First-principles data

With RPBE-D3//r2SCAN+rVV10, we obtain for benzotriazole adsorbed on β-Si3N4(0001) with 6.0 F and 6.0 NH per nm² (not dissociated, surface concentration 0.67E14 cm-2) (remark: not checked against measurements) an adsorption energy, defined as E(adsorbate/surface) − E(surface) − E(free adsorbate) of -0.59 eV.